Simulation summary

Cs2LiNbSe4 (space group C2) by HSE06 with spin-orbit coupling => overall uniaxial spin fraction at the conduction band minimum in HSE06 56 %, valley splitting at the valence band maximum (HSE06) 8 meV, direct–fundamental bandgap difference ΔEg in HSE06 with SOC 0.01 eV